{"compound": "net deposition reaction ZrBr4 (g) + 8 SiH3Cl (g) -> ZrSi2 (s) + 2 SiBr2 (g) + 4 SiCl2 (g) + 12 H2 (g)", "method": "rev-vdW-DF2", "remark": "this method missed its lab check, putting depositions too far uphill", "electronic energy of reaction [eV]": 7.91, "free energy of reaction, ΔGr, at 200 °C and a partial pressure of 1 bar for each gas [eV]": 2.07, "free energy of reaction, ΔGr, at 300 °C and a partial pressure of 1 bar for each gas [eV]": 0.99, "free energy of reaction, ΔGr, at 400 °C and a partial pressure of 1 bar for each gas [eV]": -0.10}